Calculated properties

Crystal & Space group & Functional & BR (300 K, PBEsol) [GPa] & lab value \\
\hline
wurtzite boron phosphide & P63mc & PBEsol, Reuss's bound at 300 K & 165 & BP (F-43m): bulk modulus 169 GPa \\